gaseous PtI2⁺, doublet, cation of: platinum diiodide
functional: PBE0-D3(BJ)//ωB97X-D3(BJ)
remark: the ion may have a lower form
electronic energy of the quartet relative to the doublet: 0.20 eV

gaseous RhO3, name: rhodium trioxide
functional: ωB97M-V//ωB97X-D3(BJ)
remark: spin-contaminated
electronic energy of the quartet relative to the doublet: 0.53 eV

gaseous OsOCl, name: chlorooxoosmium
functional: ωB97M-V//ωB97X-D3(BJ)
electronic energy of the quartet relative to the doublet: 0.37 eV

gaseous TiCl(OEt)⁻, doublet, anion of: chloro(ethoxo)titanium
functional: ωB97M-V//ωB97X-D3(BJ)
electronic energy of the quartet relative to the doublet: 0.47 eV

gaseous RuO2Br2⁻, doublet, anion of: dibromodioxoruthenium
functional: B2GP-PLYP-D3(BJ)//ωB97X-D3(BJ)
electronic energy of the quartet relative to the doublet: 0.20 eV

gaseous Ru(dmbd)⁻, doublet, anion of: (2,3-dimethylbutadiene)ruthenium
functional: PBE0-D3(BJ)//ωB97X-D3(BJ)
electronic energy of the quartet relative to the doublet: 0.32 eV

gaseous RuOCl2⁻, doublet, anion of: dichlorooxoruthenium
functional: B2GP-PLYP-D3(BJ)//ωB97X-D3(BJ)
electronic energy of the quartet relative to the doublet: 0.26 eV

gaseous Ir(OMe)⁻, doublet, anion of: methoxoiridium
functional: PBE0-D3(BJ)//ωB97X-D3(BJ)
remark: a ground state's spin is unsure
electronic energy of the quartet relative to the doublet: 0.00 eV

gaseous Rh(NH2)⁻, doublet, anion of: amidorhodium
functional: ωB97M-V//ωB97X-D3(BJ)
remark: spin-contaminated
electronic energy of the quartet relative to the doublet: 0.26 eV

gaseous Ta(NEtMe)3⁻, doublet, anion of: tris(ethylmethylamido)tantalum
functional: r²SCAN-D4//ωB97X-D3(BJ)
remark: the ion is at best metastable
electronic energy of the quartet relative to the doublet: 0.31 eV

gaseous PdCp(NH2)⁺, doublet, cation of: amido(cyclopentadienyl)palladium
functional: ωB97M-V//ωB97X-D3(BJ)
electronic energy of the quartet relative to the doublet: 0.43 eV

gaseous Ru(CO)(PMe3)⁻, doublet, anion of: carbonyl(trimethylphosphine)ruthenium
functional: r²SCAN-D4//ωB97X-D3(BJ)
electronic energy of the quartet relative to the doublet: 0.35 eV

gaseous BiI⁻, doublet, anion of: bismuth monoiodide
functional: PBE0-D3(BJ)//ωB97X-D3(BJ)
remark: a ground state's spin is unsure
electronic energy of the quartet relative to the doublet: 0.08 eV

gaseous ZrCl(NMe2)⁻, doublet, anion of: chloro(dimethylamido)zirconium
functional: B2GP-PLYP-D3(BJ)//ωB97X-D3(BJ)
electronic energy of the quartet relative to the doublet: 0.46 eV

gaseous RuCpEt⁻, doublet, anion of: (cyclopentadienyl)(ethyl)ruthenium
functional: PBE0-D3(BJ)//ωB97X-D3(BJ)
electronic energy of the quartet relative to the doublet: 0.56 eV

gaseous MoOI2⁻, doublet, anion of: diiodooxomolybdenum
functional: ωB97M-V//ωB97X-D3(BJ)
electronic energy of the quartet relative to the doublet: 0.24 eV

gaseous ZrMe2⁻, doublet, anion of: dimethylzirconium
functional: r²SCAN-D4//ωB97X-D3(BJ)
electronic energy of the quartet relative to the doublet: 0.23 eV

gaseous VI3⁺, doublet, cation of: vanadium triiodide
functional: PBE0-D3(BJ)//ωB97X-D3(BJ)
electronic energy of the quartet relative to the doublet: 0.70 eV

gaseous Mo(O)MeCl⁻, doublet, anion of: chloro(methyl)oxomolybdenum
functional: r²SCAN-D4//ωB97X-D3(BJ)
electronic energy of the quartet relative to the doublet: 0.08 eV

gaseous Ir(NMe2)⁺, doublet, cation of: (dimethylamido)iridium
functional: B2GP-PLYP-D3(BJ)//ωB97X-D3(BJ)
remark: a ground state's spin is unsure
electronic energy of the quartet relative to the doublet: 0.35 eV

gaseous RuO2Cl2⁻, doublet, anion of: dichlorodioxoruthenium
functional: ωB97M-V//ωB97X-D3(BJ)
electronic energy of the quartet relative to the doublet: 0.29 eV

gaseous Ir(Me-amd)⁻, doublet, rearranged, anion of: (N,N'-dimethylacetamidinato)iridium
functional: PBE0-D3(BJ)//ωB97X-D3(BJ)
electronic energy of the quartet relative to the doublet: 0.11 eV

gaseous RhF3⁻, doublet, anion of: rhodium trifluoride
functional: B2GP-PLYP-D3(BJ)//ωB97X-D3(BJ)
remark: a ground state's spin is unsure
electronic energy of the quartet relative to the doublet: -0.04 eV

gaseous ZrMeF⁻, doublet, anion of: fluoro(methyl)zirconium
functional: B2GP-PLYP-D3(BJ)//ωB97X-D3(BJ)
remark: spin-contaminated
electronic energy of the quartet relative to the doublet: 0.44 eV